Calculated properties

KVP2S7 (C2), at 300 K | DFT (r2SCAN) | frequency below which phonons contribute 50% of κ_L in 100 nm grains: 63 cm-1 | frequency below which phonons contribute 90% of κ_L in 100 nm grains: 264 cm-1
GaK3S3 (P2_1/c) | r2SCAN+rVV10 | K RMS displacement per axis at 298 K: 0.186 angstrom | Ga RMS displacement per axis at 298 K: 0.124 angstrom | S RMS displacement per axis at 298 K: 0.152 angstrom
Zr6C3N2 (C2/m) | DFT (r2SCAN) | average on-site harmonic force constant for zirconium: 254 N/m | average on-site harmonic force constant for carbon: 217 N/m | average on-site harmonic force constant for nitrogen: 172 N/m
HfAuAl (F-43m) | DFT (r2SCAN) (remark: signs depend on the cell's orientation) | SHG coefficient d14: -206 pm/V
GeAs4Se8 (F-43m), electrons | r2SCAN+SOC (remark: The undoped crystal's own electrons and holes change the coefficient by 10 μV/K or more up to 10¹⁸ per cm³ at 600 K and up to 10¹⁹ at 900 K, and the second set's often at heavier doping and lower temperature too. Those values hang on the gap, and on giving electrons and holes the same relaxation time. r2SCAN usually makes a gap too narrow. HSE06 gives these bands a gap of 0.85 eV) | Seebeck coefficient at 300 K and a carrier concentration of 1e+18 cm⁻³: -410 uV/K | Seebeck coefficient at 300 K and a carrier concentration of 1e+19 cm⁻³: -220 uV/K | Seebeck coefficient at 300 K and a carrier concentration of 1e+20 cm⁻³: -80 uV/K | Seebeck coefficient at 300 K and a carrier concentration of 1e+21 cm⁻³: -19 uV/K
VBiBaO5 (P-1), holes | r2SCAN+SOC | maximum S²σ/τ at 300 K: 7.4 ×10¹⁰ W/(m K² s) | maximum S²σ/τ at 600 K: 14 ×10¹⁰ W/(m K² s) | maximum S²σ/τ at 900 K: 15 ×10¹⁰ W/(m K² s)
InSiP3 (Pnma) | r2SCAN+SOC (remark: The undoped crystal's own electrons and holes change the coefficient by 10 μV/K or more up to 10¹⁸ per cm³ at 300 K, up to 10¹⁹ at 600 K and up to 10²⁰ at 900 K, and the second set's often at heavier doping and lower temperature too. Those values, of which some even have their sign reversed, hang on the gap, and on giving electrons and holes the same relaxation time. r2SCAN usually makes a gap too narrow. HSE06 gives these bands a gap of 0.50 eV) | intrinsic σ/τ along the a axis at 300 K: 0.088 ×10¹⁸ per Ω m s | intrinsic σ/τ along the a axis at 600 K: 1.3 ×10¹⁸ per Ω m s | intrinsic σ/τ along the a axis at 900 K: 3.9 ×10¹⁸ per Ω m s | intrinsic electrical conductivity in the b direction divided by the relaxation time at 300 K: 0.044 ×10¹⁸ per Ω m s | intrinsic electrical conductivity in the b direction divided by the relaxation time at 600 K: 0.61 ×10¹⁸ per Ω m s | intrinsic electrical conductivity in the b direction divided by the relaxation time at 900 K: 1.9 ×10¹⁸ per Ω m s
MgCd3O4 (P-43m), electrons | HSE06+SOC | Seebeck coefficient at 900 K and a carrier concentration of 1e+18 cm⁻³: -458 uV/K | Seebeck coefficient at 900 K and a carrier concentration of 1e+19 cm⁻³: -265 uV/K | Seebeck coefficient at 900 K and a carrier concentration of 1e+20 cm⁻³: -104 uV/K
Nb5B6 (Cmmm) | DFT (r2SCAN) | pressure coefficient dω/dp of the highest optical phonon: 4.3 cm-1/GPa | −∂ln ν/∂ln V for the topmost phonon mode: 1.60 | min. Grüneisen γ (modes ≥ 50 cm-1): 1.24 | bulk modulus: 279 GPa
ZnFeSi2O6 (C2/c), at 300 K | r2SCAN+U | lattice heat conductivity: 5.3 W/mK | isotopically pure lattice thermal conductivity: 5.3 W/mK | lattice thermal conductivity including grain-boundary scattering (100 nm grains): 3.9 W/mK | lattice thermal diffusivity: 2.1 mm²/s | volumetric heat capacity at constant volume: 2.47 MJ/(m³ K) | specific-heat-weighted anharmonic phonon linewidth in percent of frequency: 2.1
MnMg2TeO6 (R3) | r2SCAN+U | nearest-neighbour Te–O distance: 1.92 angstrom | nearest-neighbour Mg–O distance: 2.02 angstrom | nearest-neighbour Mn–O distance: 2.09 angstrom
Zn2FeP2O8 (P-1) | r2SCAN+U | c_v at 298 K: 0.586 J/(g K)